DFT results

Task: estimate the PBE result for Li$_{2}$Ga$_{2}$Se$_{3}$S [Cm] (-1% biaxial strain in the (001) plane).
Answer: calculated band gap 0.00 eV

Task: estimate the r2SCAN+D3(BJ) result for lanthanum yttrium aluminum oxide (LaYAl$_{2}$O$_{6}$) [R32] (+3.6% uniaxial strain along [11-20]) (remark: doubtful: the cells may differ in a second way, such as a distortion that only some of them made, so their differences needn't come from the stated change).
Answer: hole mass (harmonic mean over directions) 1.099 m_e and energy relative to the unstrained cell 12.84 meV/atom